{"formula": "monoclinic HfO2", "sg": "P21/c", "case": "Na on Hf's site, net spin 1 μB at charge -2 and 0 μB at charge -3", "xc": "HISS", "remark": "one charge is never the lowest (negative U); such values missed their lab check", "emission bandwidth at 0 K for electron capture by a center of charge -2 [eV]": 0.63}
{"formula": "Σ85 (920)[001] symmetric tilt grain boundary in fcc Rh", "xc": "r2SCAN", "maximum interstitial hole radius (hole center to nearest nucleus) [Å]": 2.33}
{"formula": "low-density amorphous structure of InGaZnO4 at 5.24 grams per cubic centimetre", "case": "O atom (bonded to 1 In, 1 Ga and 1 Zn; 3.16 Å from the defect) at an O vacancy holding two H (charge 0; as two H on metals; the missing O was bonded to 2 In and 2 Zn; nearest metals In at 1.9 Å, In at 2.2 Å, Zn at 2.3 Å, Zn at 2.3 Å and Ga at 3.4 Å)", "xc": "r2SCAN", "remark": "such values missed their lab check; a learned potential made the glass", "electric quadrupole coupling constant C_Q of the O-17 nucleus [MHz]": 4.72, "quadrupole asymmetry parameter η": 0.62}
{"formula": "clean ruthenium (0001) surface", "case": "reaction C5HF6O2* + H2 → Hhfac + H* at a full inhibitor layer of hexafluoroacetylacetone (enol) (bound by Hhfac → C5HO2F6* + ½ H2; 2.5 per nm²), 1.57 nm² cell", "xc": "optB88-vdW//r2SCAN+rVV10", "remark": "r2SCAN+rVV10 missed its lab check on layers' densities and losses", "ETS relative to the separated reactants [eV]": 0.32, "reaction energy to the adsorbed products, relative to the separated reactants [eV]": -0.46, "reaction energy including product desorption, relative to the separated reactants [eV]": 1.38, "byproduct desorption energy, E_des [eV]": 1.84}
{"formula": "CH3N(CH2)NH2(ads) → CH3NCH2(ads) + NH2(ads) on Mo(110)", "xc": "optB88-vdW//rev-vdW-DF2", "remark": "not checked against measurements", "reaction energy for separately adsorbed reactants and products [eV]": -2.37}
{"formula": "amorphous SiO2 surface with an OH density of 4.1 nm⁻²", "case": "reaction O-H* + Al(iBu)3 → O-Al(iBu)2* + isobutane (Al(iBu)3 = triisobutylaluminium), 1.45 nm² cell, gas at 10 Pa", "xc": "transition-state theory on ωB97M-V//r2SCAN+rVV10", "remark": "r2SCAN+rVV10 missed its lab check on sticking probabilities; one patch of a glass that a learned potential made; the adsorbed and transition states count from slightly different forms of the surface; the reference surface relaxed to a lower form; the slab has a lower form", "Arrhenius activation energy Ea with the adsorbed state as initial state, T = 250 °C [eV]": 0.46, "log k (base 10, k in s⁻¹) for the surface reaction from the adsorbed state at 250 °C": 7.2}
{"formula": "NH2/NH-terminated β-Si3N4(0001) (6.0 NH2 nm⁻², 6.0 NH nm⁻²)", "case": "band of the N-H stretch of hydrogen-bonded NH2 bonded to two Si (2 modes per cell) at the reacting site after the step N-MoF5* + N2H4 → N-MoF4(NHNH2)* + HF (earlier: MoF6 binds at N-H and loses F as HF; one surface proton had also moved), 1.5 nm² cell", "xc": "r2SCAN+rVV10", "remark": "such values missed their lab check in r2SCAN+rVV10; the product may have lower forms", "ν̃_harm of the band's lowest-wavenumber component [1/cm]": 3103, "ω_harm (highest mode of the band) [1/cm]": 3130, "harmonic frequency (E ⊥ surface) [1/cm]": 3109, "infrared absorption wavenumber (harmonic approx., in-plane field) [1/cm]": 3115}
{"formula": "gas-phase dissociative electron attachment e⁻ + BiPh3 → BiPh2 + Ph⁻", "xc": "ωB97M-V//ωB97X-D3(BJ)", "remark": "not checked against measurements", "thermochemical threshold at 0 K [eV]": 1.56}